Simulation summary

## a free-standing (10-10) film of 10 cation layers cut from α (corundum, R-3c) Ga2O3, indexed on a 5.0 × 5.0 × 13.4 Å cell, with 7 H2O taken up on each face per 67 Å² cell
LDA on r2SCAN+rVV10 geometries results
remark: not checked against measurements; some molecules are loosely bound and turn easily; sensitive to the arrangement of H
magnitude of the vacuum potential step across the slab: 0.79 eV

## free-standing (101̄1) La₂O₃ slab (hexagonal, P-3m1) comprising 6 cation layers, indexed on a 3.9 × 3.9 × 6.1 Å cell, 2×1 cell, with 5 H2O taken up on each face per 55 Å² cell
PBEsol on r2SCAN+rVV10 geometries results
remark: not checked against measurements; sensitive to the arrangement of H
magnitude of the vacuum potential step across the slab: 0.01 eV

## unsupported 6-cation-layer Hf₀.₅Zr₀.₅O₂ (010) slab cleaved from the monoclinic P21/c phase, Hf and Zr in alternate planes, with 1 × (3 O replaced by 2 N) on each face per 27 Å² cell
PBEsol on r2SCAN+rVV10 geometries results
remark: not checked against measurements
magnitude of the vacuum potential step across the slab: 0.08 eV

## a free-standing (100) film of 6 cation layers cut from non-polar orthorhombic (Pbcn) ZrO2, indexed on a 5.0 × 5.6 × 5.2 Å cell, with 1 HF taken up on each face per 29 Å² cell
HSE06 on r2SCAN+rVV10 geometries results
remark: not checked against measurements; the Pbcn crystal isn't quite a minimum; sensitive to the arrangement of H
magnitude of the vacuum potential step across the slab: 0.00 eV